{"formula": "PuSeI", "sg": "No. 59", "xc": "r2SCAN+rVV10", "mean atoms-in-molecules (AIM) basin volume for Pu [Å^3]": 22.2, "mean atoms-in-molecules (AIM) basin volume for Se [Å^3]": 36.6, "mean atoms-in-molecules (AIM) basin volume for I [Å^3]": 51.5}